First-principles data

rev-vdW-DF2 gives the band of the Si-O stretch of OH bonded to Si (mixed with the bend of OH bonded to Si; motion of the slab's own bonds; the lower in wavenumber of 2 such; one mode per cell) at the reacting site after the step O-H* + Hf(MeCp)2Me(OMe) → O-Hf(MeCp)2Me* + MeOH on hydroxylated (101) face of α-cristobalite SiO2 with 4.9 OH nm⁻² present as single silanols (simulation cell of 1.6 nm²) (remark: the product may have lower forms) a d_avg of the bonds involved in the stretching mode of 1.636 Å.